Computed values

HISS gives tetragonal TiCu₂Al₃ (space group No. 123) a volume of 14 Å³ per atom.

PBEsol+U predicts that tetragonal AgMn₂InTe₄ (space group No. 121) (+1.5% biaxial strain in the (001) plane, other dimensions held) has a magnetic moment of 0.0 μB per atom.

HSE predicts that rhombohedral TlPF₆ (space group No. 166) (remark: without LO-TO splitting) has a highest zone-center phonon of 823 cm⁻¹.

GGA-PBEsol gives orthorhombic LaLuInF₇ (space group No. 38) (remark: without LO-TO splitting) a highest zone-center phonon of 493 cm⁻¹.

GGA-PBEsol predicts that tetragonal TaAuPtNi (space group No. 119) has a bulk modulus of 251 GPa.

GGA-PBEsol gives monoclinic MgAs₂O₄ (space group No. 12) a static dielectric constant of 13.

DFT-LDA predicts that tetragonal GaBP₂ (space group No. 115) (remark: doubtful: the gap is so narrow that the bands may be inverted) has an electron effective mass of 0.24 electron masses.

r²SCAN gives orthorhombic Ta₂MoAsP₂ (space group No. 38) an electron-phonon coupling constant λ of 0.271 and an electrons' mean free path at 300 K of 7.245 nm.